CoIn<sub>4</sub> (P4/mmm) by r2SCAN meta-GGA → total magnetic moment per atom 0.0 Bohr magnetons per atom
ZrTiAs2 (P4/mmm) by r2SCAN meta-GGA → total magnetic moment per atom 0.0 Bohr magnetons per atom
Li4Tb3Sn4 (Immm) by r2SCAN meta-GGA (remark: 4f moments left out) → total magnetic moment per atom 0.0 Bohr magnetons per atom
CsLuCdTe<sub>3</sub> (Cmcm) by r²SCAN+rVV10 → total magnetic moment per atom 0.0 Bohr magnetons per atom